We ran HSE06-D3(BJ)//r2SCAN+rVV10 on the etch step (*O)3SiF + HF(g) → (*O)2SiF2 + *OH (HF breaking the Si-O back bond; biaxially strained by -2%) on α-cristobalite SiO2(101) at a single-silanol coverage of 4.9 groups/nm² (1.57 nm² slab model) and found that its theoretical Eg of the thin slab before reaction, surface states included is 7.83 eV, its position of the slab's highest filled level prior to reaction, with the vacuum level set to zero is -9.20 eV, its vacuum-referenced lowest unoccupied eigenvalue of the slab prior to the step is -1.37 eV, its theoretical HOMO–LUMO gap of the thin slab at the transition state, including surface states is 7.61 eV and its theoretical E_gap (thin slab, incl. surface states, products adsorbed) is 7.92 eV.

We ran HSE06-D3(BJ)//r2SCAN+rVV10 on the etch step (*Si)2SiCl2 + Cl2(g) → (*Si)SiCl3 + *SiCl (Cl2 breaking the Si-Si back bond; once the site has reacted with 1 Cl2) on Si0.5Ge0.5(100)-(2×1), with one Cl on each dimer atom (at the Si that starts bonded to Cl at 2.04, Cl at 2.06, Si at 2.33 and Si at 2.33 Å, whose 2.33 Å bond breaks, 1.22 nm² cell) (remark: includes the strain of a crowded layer; its k-points omit Γ, so the gap may be too wide; one random arrangement of the alloy) and found that its theoretical Eg of the thin slab before reaction, surface states included is 1.84 eV, its position of the slab's highest filled level prior to reaction, with the vacuum level set to zero is -6.57 eV, its vacuum-referenced lowest unoccupied eigenvalue of the slab prior to the step is -4.73 eV, its theoretical HOMO–LUMO gap of the thin slab at the transition state, including surface states is 1.19 eV and its theoretical E_gap (thin slab, incl. surface states, products adsorbed) is 2.04 eV.

We ran r2SCAN+rVV10 on the etch step F2(g) → F (on a further H) + F (on a further Si), with the surface's Si-H parted, which frees HF (the first reaction of F2 near the Si-H end group's bond of (*Si)(*SiH)2SiH) on (110)-oriented silicon in which every top surface atom carries one H atom (1.25 nm² slab model) (remark: its k-points omit Γ, so the gap may be too wide) and found that its theoretical Eg of the thin slab before reaction, surface states included is 2.07 eV and its theoretical E_gap (thin slab, incl. surface states, products adsorbed) is 2.08 eV.

When the etch step *Al + *OH + HI(g) → *Al-I + H2O(g) (HI turning OH into H2O) on hydroxylated α-Al2O3(1-102) slab with a terminal OH density of 4.1 nm⁻² and a bridging OH density of 4.1 nm⁻² (1.22 nm² slab model) is calculated with HSE06-D3(BJ)//r2SCAN+rVV10, the theoretical Eg of the thin slab before reaction, surface states included is 6.15 eV, the position of the slab's highest filled level prior to reaction, with the vacuum level set to zero is -7.38 eV, the vacuum-referenced lowest unoccupied eigenvalue of the slab prior to the step is -1.23 eV, the theoretical HOMO–LUMO gap of the thin slab after the step (including surface states, any gaseous product removed) is 4.74 eV, the position of the slab's highest occupied electronic level after the step and loss of any gaseous product (vacuum level set to zero) is -6.63 eV and the vacuum-referenced energy of the slab's lowest unoccupied state after reaction and desorption of any volatile product is -1.89 eV.

We ran HSE06-D3(BJ)//r2SCAN+rVV10 on the etch step (*N)2(*NH)SiF + CH3F(g) → (*N)2SiF2 + *NH(CH3) (CH3F breaking the Si-N back bond (to *NH)) on β-Si3N4(0001) with 6.0 × 10¹⁴ F/cm² and 6.0 × 10¹⁴ NH/cm² (1.50 nm² slab model) (remark: one edge is a state of the slab's back; the path runs on past a lower adduct) and found that its theoretical E_gap (thin slab, incl. surface states, products adsorbed) is 4.97 eV.